DFT results

crystal & space group & theory & heat of formation [eV/atom] \\
\hline
tetragonal Li$_{2}$CuBiS$_{4}$ & I$\bar{4}$2m & PET-MAD-S 1.6 (machine-learned potential) & -0.7 \\